Cs2Rb2CdP2 (R-3m)
functional: r²SCAN
lowest zone-centre optic mode frequency (negative when imaginary): 31.54 cm-1
average κL at 300 K: 0.784 W m-1 K-1
κ_lat ⊥ c at 300 K: 0.845 W m-1 K-1
κL along the c axis at 300 K: 0.663 W m-1 K-1
average lattice thermal conductivity of the isotopically pure crystal at 300 K: 0.786 W m-1 K-1